Task: estimate the DD-PBE0 on HSE06 geometries result for the As-H pair (As_Si–Hᵢ) in 4H-carborundum (4H polytype, charge +1, spin 1/2, on the quasi-cubic site of Si, about Cs symmetry, nucleus: C with 3 Si at 1.89 to 1.91 Å and 1 As at 1.92 Å, 1.92 Å from the atom with the most spin, mean of 2 alike) (remark: this charge is never the stable one).
Answer: isotropic ¹³C hyperfine coupling constant 14.6 MHz, b(¹³C) (where A∥ = a + 2b) 6.19 MHz and Voronoi atomic spin population ρ 0.059 electrons